Simulation summary

We ran RPBE on the C11b MoSi2(110) / 11.3 F atoms per nm² / C11b MoSi2(110) junction (listed from the bottom up, close-packed rows parallel) (remark: the same calculation in r2SCAN missed its lab check; an idealized interface; the parted faces rebuild; a small or negative work is unsure) and found that its work of separation (at the weakest cut) is 0.06 J/m².
We ran r²SCAN on (11-28)/(11-28) symmetric tilt interface with common [1-100] axis between two grains of hcp Ru (remark: not checked against measurements) and found that its work of separation is 4.52 J/m².
We ran GGA-PBEsol on the Ir-Ir contact between fcc (111) faces with interfacial O at 6.9 at/nm² (stack order bottom → top, close-packed atomic rows parallel, both electrodes aligned) (remark: the same calculation in r2SCAN missed its lab check; an idealized interface) and found that its work of separation (at the weakest cut) is 2.89 J/m².
When a junction of one Al-terminated and one Al₂-terminated θ-CuAl₂(110) electrode separated by a layer of Cl with an areal density of 8.2 atoms nm⁻² (from bottom to top, no twist between close-packed directions) is calculated with r²SCAN (remark: this method missed its lab check; an idealized interface; a small or negative work is unsure), the work of separation (at the weakest cut) is 0.03 J/m².
When the (-112) twin boundary in the monoclinic phase of ZrO₂ is calculated with r²SCAN (remark: not checked against measurements; a lower structure may exist; may depend on the cell's size), the work of separation is 1.60 J/m².
When the F-decorated interface (7.4 F/nm²) between two (010)-oriented C2/m CuAl crystals (from bottom to top, no twist between close-packed directions) is calculated with RPBE (remark: the same calculation in r2SCAN missed its lab check; an idealized interface; a lower structure may exist), the work of separation (at the weakest cut) is 0.76 J/m².
We ran RPBE on the (0001) twin boundary in WC-type WC (remark: not checked against measurements) and found that its work of separation is 8.06 J/m².
We ran r²SCAN on the Σ11 (113)[1-10] symmetric tilt grain boundary in CsCl-type NiAl (remark: not checked against measurements) and found that its work of separation is 3.58 J/m².
We ran GGA-PBEsol on the Σ81 (778)[1-10] symmetric tilt grain boundary in bcc Mo (remark: not checked against measurements) and found that its work of separation is 4.69 J/m².
When the Σ29 (730)[001] symmetric tilt grain boundary in bcc W is calculated with GGA-PBEsol (remark: not checked against measurements), the work of separation is 5.36 J/m².
When the Σ13(431)[-111] symmetric tilt GB in fcc Al is calculated with r²SCAN (remark: not checked against measurements), the work of separation is 1.60 J/m².
When the (212) twin boundary in rutile TiO2 is calculated with GGA-PBEsol (remark: not checked against measurements; may depend on the cell's size), the work of separation is 1.33 J/m².
When the bcc Mo(110) / 7.1 N atoms per nm² / bcc W(110) junction (stacking listed from the bottom, up to 0.3% strain, close-packed rows aligned) is calculated with r²SCAN (remark: this method missed its lab check; an idealized interface), the work of separation (at the weakest cut) is 4.20 J/m².
We ran GGA-PBEsol on the fcc Cu(111) / 3 B atoms per nm² / fcc Cu(111) junction (listed from the bottom up, close-packed rows parallel, the two leads aligned) (remark: the same calculation in r2SCAN missed its lab check; an idealized interface) and found that its work of separation (at the weakest cut) is 3.20 J/m².
We ran r²SCAN on the β-Ga₂O₃ (-111)-TB (remark: not checked against measurements; the cut leaves faces that lie above the crystal's plain ones) and found that its work of separation is 2.07 J/m².
When the (50-52) twin boundary in WC-type TaN is calculated with GGA-PBEsol (remark: not checked against measurements; a lower structure may exist), the work of separation is 3.54 J/m².
When the Σ77 (8-23)[11-2] symmetric tilt grain boundary in CsCl-type RhAl is calculated with RPBE (remark: not checked against measurements), the work of separation is 2.64 J/m².
We ran GGA-PBEsol on the Σ59 (7-13)[11-2] symmetric tilt grain boundary in diamond-cubic Si (remark: not checked against measurements) and found that its work of separation is 2.48 J/m².
We ran r²SCAN on the (221) twin boundary in the monoclinic phase of HfO₂ (remark: not checked against measurements) and found that its work of separation is 1.79 J/m².
We ran r²SCAN on the Σ59 (553)[1-10] symmetric tilt grain boundary in rock-salt ZrN (remark: not checked against measurements; the cut leaves faces that lie above the crystal's plain ones) and found that its work of separation is 3.44 J/m².
We ran GGA-PBEsol on the twin boundary on (11-22) in WC-type MoP (remark: not checked against measurements) and found that its work of separation is 3.83 J/m².
When the beta-Sn [1-10](111) STGB is calculated with r²SCAN (remark: not checked against measurements; r2SCAN puts another bulk phase lower), the work of separation is 0.74 J/m².
We ran RPBE on the Σ29 (423)[11-2] symmetric tilt grain boundary in fcc Rh (remark: not checked against measurements) and found that its work of separation is 2.95 J/m².
When the Σ3 (110) twist grain boundary in bcc Ta is calculated with r²SCAN (remark: not checked against measurements), the work of separation is 4.85 J/m².
We ran RPBE on the (10-13)[1-210] symmetric tilt grain boundary in hcp Re (remark: not checked against measurements) and found that its work of separation is 5.62 J/m².
When the Σ17 (223)[1-10] symmetric tilt grain boundary in rock-salt HfN is calculated with RPBE (remark: not checked against measurements; a lower structure may exist; the cut leaves faces that lie above the crystal's plain ones; may depend on the cell's size), the work of separation is 2.91 J/m².
We ran RPBE on WSi₂ (C11b), (334)[1-10] symmetric tilt grain boundary (remark: not checked against measurements) and found that its work of separation is 2.70 J/m².
We ran r²SCAN on the Σ99 (771)[1-10] symmetric tilt grain boundary in diamond-cubic Ge (remark: not checked against measurements; a lower structure may exist; may depend on the cell's size) and found that its work of separation is 2.01 J/m².
When the Σ3 (112)[1-10] symmetric tilt grain boundary in rock-salt MgO is calculated with HSE (remark: not checked against measurements), the work of separation is 3.07 J/m².
When (20-23)/(20-23) symmetric tilt interface with common [1-210] axis between two grains of hcp Os is calculated with RPBE (remark: not checked against measurements), the work of separation is 4.86 J/m².
When the Σ13(320)[001] symmetric tilt GB in fcc Au is calculated with RPBE (remark: not checked against measurements), the work of separation is 1.11 J/m².
When the Σ99 (771)[1-10] symmetric tilt grain boundary in rock-salt TiN is calculated with GGA-PBEsol (remark: not checked against measurements; a lower structure may exist), the work of separation is 3.10 J/m².